First-principles data

At the DFT-r2SCAN level, Ba₃In₂H₆P₆O₁₈ [R3̄, No. 148] shows an average volume of barium atoms by Bader partitioning of 25.2 Å3, an average volume of indium atoms by Bader partitioning of 11.1 Å3, an average volume of hydrogen atoms by Bader partitioning of 10.4 Å3, an average volume of phosphorus atoms by Bader partitioning of 3.6 Å3 and an average volume of oxygen atoms by Bader partitioning of 16.3 Å3.

At the DFT-r2SCAN level, BaNb3O7N [Cm] shows a r2SCAN gap without SOC of 1.37 eV.